Computed values

* CsP<sub>2</sub>BiSe<sub>6</sub> [P2<sub>1</sub>]: PBE mean distance from the Cs site to its 8 nearest neighbours 3.854 Å